DFT results

With PBEsol, we obtain for cadmium tin phosphide (CdSnP2) (R3m) (+1.5% strain along the [0001] axis, no transverse cell relaxation) a density of electronic states g(E) within roughly 0.2 eV on either side of the Fermi level of 0.147 states/eV per atom, an E(ε) − E(0) of 1.694 meV per atom and a stress along the uniaxial loading direction (positive for tension) of 1.530 GPa.
With RPBE, we obtain for NiPd2Co (P4/mmm) a density of electronic states g(E) within roughly 0.2 eV on either side of the Fermi level of 1.583 states/eV per atom, a spin polarisation of the electronic states near the Fermi level of -83.37 % and a maximum atom-resolved spin moment of 2.027 μ_B.
Calculations on Fe2MnPt3Ni2 (Cmmm) with LDA yield a density of electronic states g(E) within roughly 0.2 eV on either side of the Fermi level of 1.002 states/eV per atom, a spin polarisation of the electronic states near the Fermi level of -22.41 % and a maximum atom-resolved spin moment of 2.998 μ_B.
Calculations on an isolated sheet of BiFeSbTe4 with PBEsol yield a density of electronic states g(E) within roughly 0.2 eV on either side of the Fermi level of 0.780 states/eV per atom, a spin polarisation of the electronic states near the Fermi level of -52.79 % and a maximum atom-resolved spin moment of 2.957 μ_B.
With LDA, we obtain for ordered BaHfSe1.5Te1.5 (P-6m2) (2 GPa) a density of electronic states g(E) within roughly 0.2 eV on either side of the Fermi level of 0.319 states/eV per atom.
With PBE, we obtain for Al2Ni (P2_1/m) (shear strain of +1.12% between the [100] and [010] directions) a density of electronic states g(E) within roughly 0.2 eV on either side of the Fermi level of 0.461 states/eV per atom, an E(ε) − E(0) of 0.072 meV per atom and a tangential stress of 0.222 GPa.
With PW91, we obtain for Ni2Mn2N (Cmmm) (3 GPa) a density of electronic states g(E) within roughly 0.2 eV on either side of the Fermi level of 0.734 states/eV per atom, a spin polarisation of the electronic states near the Fermi level of -27.46 % and a maximum atom-resolved spin moment of 2.563 μ_B.
With PBEsol, we obtain for InAuO (P4/mmm) a density of electronic states g(E) within roughly 0.2 eV on either side of the Fermi level of 0.345 states/eV per atom and an average Fermi velocity of 6.177 10⁵ m/s.